DFT results

[vdW-DF2] Cd2HfTiO6 (R3): volume per atom = 13.0 A^3/atom
[PBE+D3(BJ)] NbSnS2Se2 (Pmm2): volume per atom = 21.9 A^3/atom